Calculated properties

## PdCu<sub>6</sub>Ge (#187)
r2SCAN results
bulk modulus: 158 GPa

## BaSi2O4(OH)2·2H2O (P21/c)
r2SCAN results
electrons per atom (filled shells, O 2p): 5.1
band centre from the valence band top (filled shells, O 2p): -2.60 eV